Crystal & Space group & Theory & Remark & Result \\
\hline
Rb₂HfI₄Br₂ & I4/mmm, tetragonal & r2SCAN+rVV10 & - & E_form -1.5 eV per atom \\
FeIn₂Te₃Se & P1, triclinic & r2SCAN+rVV10 & - & electron effective mass at 9° from the c axis 1.0 m_e; electron effective mass at 17° from the a axis 1.5 m_e; electron effective mass at 6° from the normal to the ac plane 8.2 m_e \\
Pr-Ga compound PrGa₆ & P4/nbm, tetragonal & DFT (r2SCAN) & - & imaginary part of the dielectric constant due to interband transitions at 3 eV 25; imaginary part of the dielectric constant due to interband transitions at 5 eV 5.8 \\
Mg-Ag-Ga compound Mg₁₀Ag₃Ga₃ & P-62m, hexagonal & DFT (r2SCAN) & - & average interband ε₂ between 800 and 2500 nm 77 \\
V-Mo-Cr compound VMo₂Cr & Fm-3m, cubic & DFT (r2SCAN) & - & average Bader charge of V 0.66 e; average Bader charge of Mo -0.40 e; average Bader charge of Cr 0.13 e \\
BaMg9Al2 & I41/amd & DFT (r2SCAN) & - & bare intraband plasma frequency ħω_p 2.94 eV; minimum Drude plasma frequency over polarization directions 2.60 eV; lowest-energy plasmon 10.68 eV; quasi-static Q_LSPR (−ε_1/ε_2) at 633 nm 0.86; solar absorptance at zero transmittance 24 %; light transmittance τ_v of a 10 nm layer 17 % \\
Ag-Ga-Al compound Ag₆Ga₂Al₃ & R-3m, rhombohedral & DFT (r2SCAN) & - & bandwidth of hyperbolic dispersion 0.00 eV; average interband ε₂ between 800 and 2500 nm 51 \\
Sc-Ni-Ga compound Sc₃Ni₈Ga & R3m, rhombohedral & DFT (r2SCAN) & - & Sc 3d electron count per atom (filled states) 2.0; occupied Sc 3d band center relative to the Fermi level -2.47 eV; Ni 3d electron count per atom (filled states) 8.9; occupied Ni 3d band center relative to the Fermi level -2.09 eV; Ga 4s electron count per atom (filled states) 1.3; occupied Ga 4s band center relative to the Fermi level -7.13 eV \\
niobium digermanide & Fddd, orthorhombic & DFT (r2SCAN) & - & Ge quadrupolar coupling constant C_Q (absolute value) 54.7 MHz; highest ν_NQR(Ge) 9.08 MHz \\
Hf-Fe-Co compound HfFeCo₂ & R-3m, rhombohedral & DFT (r2SCAN) & - & unsigned on-site spin magnetic moment (Hf, w/ SOC) 0.38 μB; unsigned on-site spin magnetic moment (Co, w/ SOC) 1.50 μB; total spin moment M_spin with spin–orbit coupling (SOC) 4.60 μB per formula unit \\
Ni-Ru-Rh compound Ni₂Ru₃Rh₆ & P-1, triclinic & DFT (r2SCAN) & - & 3d-projected local density of states at the Fermi level per eV per nickel atom 1.21; 4d-projected local density of states at the Fermi level per eV per ruthenium atom 1.11; 4d-projected local density of states at the Fermi level per eV per rhodium atom 1.05 \\
Cr-Ni-Pd-Pt compound CrNiPdPt & I-4m2, tetragonal & DFT (r2SCAN) & metallic, and in good metals electrons carry most of the heat & bulk-to-shear modulus ratio 2.08; longitudinal acoustic velocity 4.96 km/s; v_t 2.69 km/s; average sound velocity 3.00 km/s; Debye temperature (Θ_D) 374 K; minimum lattice thermal conductivity κ_min 1.0 W m⁻¹ K⁻¹ \\